gaseous Ge(NH2)(dmamp), name: amido(1-dimethylamino-2-methyl-2-propoxo)germanium
functional: B2GP-PLYP-D3(BJ)//ωB97X-D3(BJ)
remark: not checked against measurements; the ion is at best metastable
E(neutral) − E(anion) at the rearranged anion geometry: 0.56 eV